Simulation summary

| crystal | space group | method | V/N [Å³/atom] |
|---|---|---|---|
| La3Cu4Ga4 | Immm | r²SCAN | 20.7 |
| Li4Y3PaSe8 | R-3m | r²SCAN | 23.4 |
| tetragonal Tl$_2$ZnGeTe$_4$ | I$\bar{4}$2m | r2SCAN+rVV10 | 30.4 |
| Ca2ScRh4Sb3 | P-4m2 | r²SCAN | 20.8 |